Compound & Case & Functional & Remark & Result \\
\hline
amorphous HfO2 and amorphous SiO2 between TiN(001) electrodes with 1.7 more O per nm² & N atom (bonded to 5 Ti at 2.07 to 2.19 Å and 1 La at 2.85 Å; bonded to the added La; in the electrode's outer plane against the amorphous HfO2) at La on Hf's site (2.9 Å into the amorphous HfO2 from the electrode's outer plane) in a stack & LAK ΔSCF on r²SCAN geometries & atoms' shifts narrowly missed their lab check; one small model of the interface; includes a wider rearrangement of the stack & N 1s core-level shift (CLS) referenced to the same atom in the defect-free cell -0.08 eV \\
β-Si3N4(0001) with 6.0 OH and 6.0 NH per nm² & N atom (in C8H25HfN4; bonded to 2 C and Hf; one of 3 alike) of reacted Hf(NMe2)4 (turned into C8H25HfN4 (with H from the slab, on O)), coverage 0.67 per nm² & r²SCAN ΔSCF on r²SCAN+rVV10 geometries & not checked against measurements; the surface is metastable, as it has a lower form; other products may be lower & N 1s CLS vs. the N site with one Hf and 2 C as bonded neighbours in gas-phase TDMAHf -0.11 eV; nitrogen 1s chemical shift (initial-state part, relative to nitrogen bonded to 2 C and Hf in TDMAH vapour) 0.74 eV; final-state (FS) term of the N 1s CLS vs. N coordinated by 2 C and Hf in a free TDMAH molecule -0.85 eV \\